Simulation summary

| Crystal | Space group | Method | E_form [eV atom⁻¹] |
|---|---|---|---|
| VZr2N3 | P-3m1, #164 | MACE-MPA-0 (machine-learned potential) | -1.46 |
| Fe6LiSi3Ge | R3m, #160 | PET-OMat-S (machine-learned potential) | -0.29 |